We ran r²SCAN molecular dynamics on the recoil ejection of HfCl from the surface of amorphous HfO2 with 6.7 OH per nm², then with OH replaced by Cl at 5.0 per nm² (kick along the outward normal to the group HfCl as a whole, which has 3 Hf-O and 2 Hf-Cl bonds to the surface and whose Hf lies 2.36 Å below the highest atom, 1.19 nm² cell at 0 K, one trajectory after a recoil of 13.25 eV, the departing fragment being the kicked atoms with any ligands that hung on them, less any that have broken away) (remark: may be off, as the trajectory didn't conserve energy well; a learned potential made the glass) and found that its decelerating force on the departing fragment at 200.73 fs is 2.60 eV/Å and its decelerating force on the departing fragment at 265.23 fs is 0.18 eV/Å.

We ran r²SCAN on PBEsol geometries on tantalum atoms randomly occupying rhodium lattice sites in cubic metallic rhodium (Rh) (space group #225) (12.0 per 100 lattice sites) and found that its rough proportion of the projected density of states (PDOS) at the Fermi energy due to rhodium is 95 % and its rough proportion of the projected density of states (PDOS) at the Fermi energy due to tantalum is 5 %.

When one additional H atom incorporated in an amorphous Ru72B28 matrix (in one cell, at the most stable site, with nearby atoms Ru 1.80, Ru 1.91, Ru 1.98, Ru 2.07 Å away, without zero-point energy) is calculated with PBEsol on rescaled r²SCAN geometries (remark: the same calculation in r2SCAN missed its lab check on diffusion barriers; a learned potential made the glass), the absorption energy per atom at the most stable site relative to H2 gas is -0.30 eV.

We ran HSE06 on N on O's site next to Y on Zr's site in HfZrO4 (space group Pc) (polar orthorhombic phase, Hf and Zr in alternate (001) planes, charge +3, spin 1/2, on the O site with 1 Hf and 2 Zr at a mean 2.11 Å, about C1 symmetry, nucleus: N with 2 O at 1.33 to 1.35 Å, 2 Hf at 2.25 to 2.72 Å and 1 Y at 2.35 Å, part of the defect and with the most spin) and found that its l = 1 component of the spin population in the atom's PAW sphere is 0.397 electrons.

When CoAl (space group Pm-3m) (in uniaxial strain normal to (111), lateral lattice held) is calculated with r2SCAN (remark: run without spin, though a magnetic state lies lower at the highest stress), the dilatation at 18% applied strain in tension is 18.0 %, the dilatation at 21% applied strain in tension is 21.0 %, the dilatation at 24% applied strain in tension is 24.0 %, the dilatation at 27% applied strain in tension is 27.0 %, the dilatation at 30% applied strain in tension is 30.0 % and the dilatation at 33% applied strain in tension is 33.0 %.

When an In atom (neighbours O at 2.10, 2.13, 2.15, 2.17 and 2.21 Å; nearest metal In at 3.20 Å; 4.49 Å from the defect) at an O vacancy with one H 2.9 Å away (charge 0; as H on metal; the missing O was bonded to 3 In; the metals nearest to the vacant site are In at 2.1 Å, In at 2.5 Å, In at 2.6 Å, Ga at 2.7 Å and Ga at 3.1 Å) in amorphous oxide with a metal composition of In:Ga:Zn = 2:1:3 is calculated with LAK on r²SCAN geometries (remark: not checked against measurements; a learned potential made the glass; the structure isn't a minimum in HSE06; it may ionize in a larger cell; the isotropic part lacks core polarization; this form is never the stable one in HSE06), the isotropic hyperfine constant A_iso of ¹¹⁵In is 114 MHz, the smallest-magnitude principal value of the ¹¹⁵In hyperfine tensor is 113 MHz, the ¹¹⁵In A-tensor principal value (middle by absolute value) is 114 MHz and the largest-magnitude principal value of the ¹¹⁵In hyperfine tensor is 115 MHz.

We ran HSE06 on an aluminum vacancy defect in rhombohedral lanthanum aluminum oxide (net spin 1 μB at charge -2 and 0 μB at charge -3) (remark: one charge is never the lowest (negative U)) and found that its (2-/3-) triple acceptor level above the valence band is 0.86 eV and its (2-/3-) triple acceptor level below the conduction band is 4.60 eV.

When BAs (F-43m) with Ge on 3.12% of the B sites (1.1×10²¹ cm⁻³) (periodic array of neutral dopants, at the undoped r2SCAN lattice, no spin-orbit coupling) is calculated with r2SCAN (remark: the same calculation in HSE06 missed its lab check), the calculated host band gap change from the same number of free electrons alone (jellium countercharge, no dopant atoms) is -0.010 eV, the conductivity effective mass of the undoped host with an equal electron concentration in jellium is 0.372 m_e and the bare plasma energy of the jellium-doped host at the same electron density is 2.06 eV.